Simulation summary

Formula; Symmetry; System; Functional; Result
AgMg₂AlSe₄; Pmn2₁; neutral Se vacancy; DFT (r2SCAN); change in net spin moment caused by a single vacancy 0.00 Bohr magnetons
Fe3Co; P4/mmm; (100) surface; DFT (r2SCAN); r²SCAN adsorption energy of O -1.137 eV
Cd₈Si₈Sb₁₅N; C2; -; HSEsol; calculated bandgap 0.52 eV
K₂ZnTe₂; Ibam; -; r2SCAN+rVV10; "density ρ 3.81 g/cm^3; decomposition energy (negative if stable) -51 meV per atom; cohesion energy 2.74 eV atom⁻¹"